Compound	Space group	Case	Functional	Remark	Result
PbSi$_{7}$C$_{2}$Ge$_{6}$	Imm2	uniaxial [001] strain of +1.6%	HSE06	-	density of states within about 0.4 eV of the Fermi level 0.151 states/eV per atom
ordered InP$_{0.5}$As$_{0.5}$	C2/m	-	LDA	-	density of states within about 0.4 eV of the Fermi level 0.477 states/eV per atom
La$_{6}$Sb$_{3}$Se$_{2}$S	C2/m	-	HSE03	-	density of states within about 0.4 eV of the Fermi level 0.368 states/eV per atom; energy of mixing from La2SbSe and La2SbS in the P4/mmm structure -1.014 meV/atom
AgCuAl$_{4}$	P4/mmm	-	vdW-DF2	-	density of states within about 0.4 eV of the Fermi level 0.321 states/eV per atom
tetragonal CaFeCoSi2	I-4m2, #119	-	PBEsol+SOC	-	density of states within about 0.4 eV of the Fermi level 0.635 states/eV per atom
NiPtPd$_{8}$Bi$_{2}$	C2/m	-	vdW-DF3-opt2	-	density of states within about 0.4 eV of the Fermi level 0.898 states/eV per atom
W$_{3}$Pt$_{6}$CoCu$_{2}$	Cmmm	-	optB88-vdW	-	density of states within about 0.4 eV of the Fermi level 0.760 states/eV per atom; spin polarisation near the Fermi level -33.45 %; largest spin moment on one atom 1.825 μB
Nb$_{2}$CSe$_{2}$	C2/m	-	HSE06+D3(BJ)	-	density of states within about 0.4 eV of the Fermi level 0.179 states/eV per atom
IrPb	P63/mmc	-	HSE06	-	density of states within about 0.4 eV of the Fermi level 0.357 states/eV per atom
KTiF$_{2}$BrCl	I4/mmm	-	r2SCAN	doubtful: the run may have ended in a false, metastable or unconverged electronic or spin state	density of states within about 0.4 eV of the Fermi level 0.366 states/eV per atom; highest zone-centre vibration of the computed cell 531.5 cm⁻¹
Ge$_{4}$S$_{2}$Se$_{5}$Te	P3m1	-	r2SCAN+D3(BJ)	-	density of states within about 0.4 eV of the Fermi level 0.260 states/eV per atom
BaSrCuO2Se	I4/mmm	+0.5% biaxial strain in the (001) plane	WC	-	density of states within about 0.4 eV of the Fermi level 0.363 states/eV per atom
HfTaTi3Ir	R3m	-	vdW-DF3-opt2	-	density of states within about 0.4 eV of the Fermi level 0.985 states/eV per atom; energy of mixing from Ta2Ti3Ir and Hf2Ti3Ir in the R-3m structure -1.975 meV/atom
Hg7Se5Te2	R-3m	-	TASK	doubtful	density of states within about 0.4 eV of the Fermi level 0.378 states/eV per atom
CaPd$_{2}$GeAs	Fmm2	-	rVV10	-	density of states within about 0.4 eV of the Fermi level 0.481 states/eV per atom
V$_{2}$Zn$_{3}$	P$\bar{1}$	-	WC	-	density of states within about 0.4 eV of the Fermi level 0.686 states/eV per atom; spin polarisation near the Fermi level -3.13 %; largest spin moment on one atom 0.278 μB